We ran GGA-PBE on LaB$_2$C$_4$ (Cmmm) and found that its ρ is 4.28 g/cm3, its decomposition energy (negative if stable) is 56 meV per atom, its atomisation energy per atom is 7.14 eV per atom and its N(E$_F$) is 0.16 per eV per atom. When HgTaS$_2$ (Pmc2$_1$) is calculated with r2SCAN+rVV10, the ρ is 8.62 g/cm3, the decomposition energy (negative if stable) is -18 meV per atom, the atomisation energy per atom is 4.73 eV per atom and the N(E$_F$) is 0.44 per eV per atom.